DFT results

When Pca2₁ HfO<sub>2</sub> with Mg on 6.25% and W on 6.25% of the cation sites (fully relaxed, one Hf<sub>28</sub>Mg<sub>2</sub>W<sub>2</sub>O<sub>64</sub> SQS, uniform shift-across (SA) switching path through Pbcm, O passing through the cation planes) is calculated with HSE06 on r²SCAN+rVV10 geometries, the computed band gap (at the transition state) is 3.84 eV.